DFT results

zircon-type LuVO4 (I41/amd), Pd substituting for V, 1 in 6 | PBEsol+DMFT | largest paramagnetic-state d-shell local moment at long times: 0.461 Bohr magnetons | largest unscreened (instantaneous) d-shell local moment: 1.273 Bohr magnetons
Ti5In2Bi (I4/mmm, No. 139), (100) facet, 6.3 Å film | PBEsol+DMFT | largest paramagnetic-state d-shell local moment at long times: 0.517 Bohr magnetons | largest unscreened (instantaneous) d-shell local moment: 1.768 Bohr magnetons | mass enhancement factor: 1.394
CoPdSb2 (P-3m1), (10-10) surface, 10.3 Å film | PBEsol+DMFT | largest paramagnetic-state d-shell local moment at long times: 0.191 Bohr magnetons | largest unscreened (instantaneous) d-shell local moment: 1.385 Bohr magnetons | mass enhancement factor: 1.251
YScMn2CSi2 (Cm, No. 8) | PBEsol+DMFT | largest paramagnetic-state d-shell local moment at long times: 0.879 Bohr magnetons | largest unscreened (instantaneous) d-shell local moment: 2.133 Bohr magnetons